Calculated properties

* cobalt aluminide (CoAl) (Pm-3m), shear plane (001), shear direction [100], remaining stresses zero: r2SCAN (remark: run without spin, though a magnetic state lies lower at the highest stress) interatomic distance of the most elongated Co-Al neighbor pair at 17.5% applied shear strain 2.610 Å, interatomic distance of the most elongated Co-Al neighbor pair at 21% applied shear strain 2.649 Å, interatomic distance of the most elongated Co-Al neighbor pair at 24.5% applied shear strain 2.690 Å, interatomic distance of the most elongated Co-Al neighbor pair at 28% applied shear strain 2.733 Å, interatomic distance of the most elongated Co-Al neighbor pair at 31.5% applied shear strain 2.778 Å, interatomic distance of the most elongated Co-Al neighbor pair at 35% applied shear strain 2.825 Å
* near-interface Sb_Si in SiO2/4H-SiC (polar faces), 4H-SiC(000-1)/SiO2, C face, interface 2, 1.3 Å inside the SiC, site coordination 4 C: HISS (remark: one site in one model; a metastable level in HSE06; includes a wider rearrangement of the stack; not converged with the cell's size; the same calculation in HSE06 missed its lab check) ε(0/-1) − E_VBM, 4H-SiC 1.22 eV
* non-crystalline In-Ga oxide of metal composition In:Ga = 1:2, O atom (bonded to 2 In and 1 Ga; 3.85 Å from the defect) at an O vacancy (charge 0; the missing O was bonded to 3 Ga; nearest metals Ga at 1.5 Å, Ga at 1.5 Å, Ga at 2.4 Å, Ga at 3.0 Å and Ga at 3.0 Å): HSE06 on r²SCAN geometries (remark: such values missed their lab check; a learned potential made the glass) oxygen-17 quadrupolar coupling C_Q 3.19 MHz
* amorphous In-Ga-Zn-O (In:Ga:Zn = 3:2:1), O atom (bonded to 2 In and 1 Ga; 3.04 Å from the defect) at interstitial H (charge -1; as a hydroxyl; nearest metals Ga at 2.6 Å, Ga at 2.6 Å, In at 2.6 Å, Ga at 2.6 Å and In at 2.7 Å): HSE06 on r²SCAN geometries (remark: such values missed their lab check; a learned potential made the glass; it may ionize in a larger cell; metals trap two of the electrons, and in HSE06 such forms are almost never as stable as charge +1) oxygen-17 quadrupolar coupling C_Q 5.21 MHz
* baddeleyite-type hafnium dioxide, V(O)-Ti(Hf) pair, O site in a shell of 4 Hf, mean radius 2.20 Å, charge states -1 and -2 with net moments of 1 μB and 2 μB respectively: HSE06 trap level Et − Ev (-/2-) 5.20 eV, trap depth Ec − Et (-/2-) 0.52 eV
* a W vacancy near the interface of amorphous HfO2 on monolayer WS2, 3.1 Å into the monolayer WS2 from interface 2, at a site bonded to 6 S: TASK (remark: one site in one model; the carrier is trapped on other atoms nearby; the same calculation in HSE06 missed its lab check) Et − EV (-1/-2, ML WS2) 1.32 eV
* α-aluminium oxide, Ta(i) defect, spin-polarized, total moment 2 μB at charge state -1 and 1 μB at charge state -2, not the lowest-energy structure but a metastable one at charge state -1: r2SCAN (remark: one charge is never the lowest (negative U); such values missed their lab check) emission linewidth at 0 K for hole capture by the -2 charge state 0.64 eV
* aqueous HO2⁻ etch step that breaks the W-O bond of the WO3 model cluster WO2(OH)-OWO2OH but not the etchant's O-O bond, plus 3 explicit H2O, etchant conc. 1 M, route beginning with attachment of the incoming group to the metal: PBE0-D3(BJ)/SMD//B3LYP-D4 (remark: this method missed its lab check; includes the metal's uptake of water; the metal may hold too few waters; forms with a further bridge, which can be much lower, were left out) G(intermediate) − G(separated reactants) at 25 °C (bond intact, new non-aqua ligand on the metal) -97.7 kJ/mol, relative free energy of TS2 at 25 °C (W-O cleavage, separated reactants taken as zero) -71.7 kJ/mol
* iridium monosilicide (IrSi) (Pnma), vacancy-mediated migration of Bi, at a Si lattice site with a paired Si vacancy, cell axes ordered b < a < c: PBEsol on r²SCAN geometries (remark: not checked against measurements) vacancy–solute binding energy, positive for attraction 0.69 eV
* bare (110) surface of In0.5Ga0.5As, etch step *AsH + HF(g) → F (on 1 Ga) + *AsH-H (HF splitting its H-F bond; once the site has reacted with 1 HF), simulation cell of 1.46 nm²: rev-vdW-DF2//r²SCAN+rVV10 (remark: not checked against measurements; other bonds change too; the alloy is an ordered stand-in) energy of the same dissociation from the separated reactants to its lowest product found, which may be bonded otherwise than in the equation -0.62 eV
* non-crystalline In-Ga oxide of metal composition In:Ga = 1:5, O atom (bonded to 1 In and 2 Ga; 3.74 Å from the defect) at an O vacancy (charge 0; the missing O was bonded to 3 Ga; nearest metals Ga at 1.5 Å, Ga at 1.5 Å, Ga at 3.4 Å, Ga at 3.7 Å and Ga at 3.7 Å): HSE06 on r²SCAN geometries (remark: such values missed their lab check; a learned potential made the glass; includes a lasting rearrangement of the glass; the sign means little, as η is near 1) oxygen-17 quadrupolar coupling C_Q 4.34 MHz
* monoclinic zirconium oxide (P2_1/c), Ru(Zr) defect, charge +1, spin 3/2, about C1 symmetry, nucleus: O with 1 Ru at 1.93 Å and 2 Zr at 2.12 Å, 1.93 Å from the atom with the most spin: r²SCAN on HSE06 geometries eQV_zz/h at the ¹⁷O nucleus -4.43 MHz, site spin magnetisation (Voronoi-cell integration) 0.102 electrons
* periclase (magnesia), Ga(Mg)-Al(Mg) pair, minimum-energy configuration at every charge state: HSE06 (remark: not checked against measurements) change in defect formation energy at -1.5% volumetric strain under hydrostatic deformation, charge state 0 157 meV, change in defect formation energy at +1.5% volumetric strain under hydrostatic deformation, charge state 0 -153 meV, E_f(ε) − E_f(0) for charge state q = 0, biaxial strain ε = -2% in the (001) plane, most favorable orientation 258 meV, E_f(ε) − E_f(0) for charge state q = 0, biaxial strain ε = +2% in the (001) plane, most favorable orientation -292 meV, change in defect formation energy at -1% strain under uniaxial stress along [110] for charge state 0, most favorable orientation 37 meV, change in defect formation energy at +1% strain under uniaxial stress along [110] for charge state 0, most favorable orientation -100 meV
* unpassivated Si(111) surface in the 2×2 adatom–rest-atom structure, surface Si atom (bonded to 3 Si, and to C of the adsorbate; 1.3 Å below the adsorbate-free surface's top heavy atom) beside reacted CO (inserted into a surface Si-Si bond), surface concentration Γ = 0.65 nm⁻²: PBEsol ΔSCF on r²SCAN+rVV10 geometries (remark: the real surface's full reconstruction is left out; other products may be lower) Si 2p3/2 core-level binding energy (CLBE, from the surface's pre-adsorption vacuum level, aligned to one measured peak) 104.33 eV, XPS chemical shift of Si 2p3/2 from the substrate component 0.11 eV
* Ge-Ge bond-breaking attack of OH⁻(aq) on the Ge(GeH3)2F-GeH3 cluster model of germanium, associative attack at 1 molar etchant, with 3 more water molecules included explicitly: B3LYP-D4/C-PCM (remark: this method missed its lab check; ωB97M-V's barriers for Ge and SiGe are far above those from measured etch rates) free energy difference at 25 °C between the two points that fix the ωB97M-V barrier (upper minus lower) 89.5 kJ/mol
* the reaction RhCl(CO)2* → Rh(CO)2* + Cl* on Al/Rh-terminated RhAl(110) precovered with 5.9 Cl per nm², 1.01 nm² cell: rev-vdW-DF2 (remark: this method missed its lab check on clean surfaces' barriers; an adsorbed state may be short-lived; the saddle has no imaginary mode on a rigid slab; the top lies below the separated reactants or products) intrinsic activation energy of the surface step, from the adsorbed reactant -0.03 eV